DFT results

## orthorhombic hafnium(IV) oxide (space group No. 29), defect pair of hafnium-site zirconium and the oxygen vacancy, charge +1, spin 1/2, on the O site with 3 Hf at a mean 2.10 Å, about C1 symmetry, nucleus: O with 2 Hf at 2.05 to 2.15 Å and 1 Zr at 2.12 Å, 2.12 Å from the atom with the most spin
HSE06 results
remark: the electron may be partly the host's own
Fermi contact hyperfine coupling a_iso of ¹⁷O: -9.04 MHz
electron–nuclear dipolar coupling constant T for ¹⁷O (A∥ = A_iso + 2T): -3.40 MHz
CQ(¹⁷O): 1.01 MHz
asymmetry parameter η: 0.79
∫(ρ↑ − ρ↓) dV over the atom's Voronoi cell: 0.047 electrons
PAW-sphere s spin population of the atom: 0.001 electrons

## HfZrO4 (space group Pc), Sr on Hf's site next to a vacancy of O, polar orthorhombic phase, Hf and Zr in alternate (001) planes, charge -1, spin 1/2, on the O site with 2 Hf and 1 Zr at a mean 2.11 Å, about C1 symmetry, nucleus: O with 2 Hf at 2.04 to 2.26 Å and 2 Zr at 2.15 to 2.27 Å, 5.48 Å from the atom with the most spin
r2SCAN on HSE06 geometries results
remark: in a test radical the isotropic part was over 25% off the all-electron value
Fermi contact hyperfine coupling a_iso of ¹⁷O: -9.78 MHz
electron–nuclear dipolar coupling constant T for ¹⁷O (A∥ = A_iso + 2T): -1.52 MHz

## alpha-aluminum(III) oxide (space group No. 167), defect pair of oxygen-site fluorine and aluminum-site lanthanum, charge 0, spin 1/2, about C1 symmetry, nucleus: O with 4 Al at 1.86 to 2.07 Å, 2.03 Å from the atom with the most spin
HSE06 results
remark: this charge is never the stable one
Fermi contact hyperfine coupling a_iso of ¹⁷O: -103 MHz
electron–nuclear dipolar coupling constant T for ¹⁷O (A∥ = A_iso + 2T): -7.82 MHz
CQ(¹⁷O): 2.67 MHz
asymmetry parameter η: 0.39
∫(ρ↑ − ρ↓) dV over the atom's Voronoi cell: 0.075 electrons
PAW-sphere s spin population of the atom: 0.011 electrons

## monoclinic ZrO2 (space group P21/c), Cl on O's site next to Sr on Zr's site, charge -2, spin 1/2, on the O site with 3 Zr at a mean 2.09 Å, about C1 symmetry, nucleus: O with 4 Zr at 2.11 to 2.40 Å, 2.14 Å from the atom with the most spin
HSE06 results
Fermi contact hyperfine coupling a_iso of ¹⁷O: 2.55 MHz
electron–nuclear dipolar coupling constant T for ¹⁷O (A∥ = A_iso + 2T): -5.84 MHz
CQ(¹⁷O): 0.64 MHz
asymmetry parameter η: 0.67
∫(ρ↑ − ρ↓) dV over the atom's Voronoi cell: 0.066 electrons
atomic p spin population ρp (PAW sphere): 0.009 electrons

## monoclinic gallium sesquioxide, oxygen-site selenium, charge +3, spin 1/2, on the O site with 3 Ga at a mean 1.91 Å, about C1 symmetry, nucleus: O with 3 Ga at 1.81 to 1.94 Å, 2.98 Å from the atom with the most spin
PBEsol on HSE06 geometries results
remark: this charge is never the stable one
Fermi contact hyperfine coupling a_iso of ¹⁷O: -7.79 MHz
electron–nuclear dipolar coupling constant T for ¹⁷O (A∥ = A_iso + 2T): -7.26 MHz
CQ(¹⁷O): 6.20 MHz
∫(ρ↑ − ρ↓) dV over the atom's Voronoi cell: 0.046 electrons